{"compound": "m-hafnium dioxide", "system": "N replacing O, O site, CN = 3 (Hf), d_avg = 2.08 Å, M = 0 μB (q = +3), 1 μB (q = +2), metastable at q = +2", "method": "HISS + one-dimensional multiphonon theory with HSE06 coupling", "remark": "one charge is never the lowest (negative U); a lower electronic state was found; the carrier changes its orbital on the way; one vibration describes it poorly; from an extrapolated curve; near or past the s-wave limit, so it only shows fast capture; such values missed their lab check badly, and real capture can be far faster", "direct multiphonon capture cross-section at 300 K (electron capture at charge +3) [cm²]": 7.7e-13}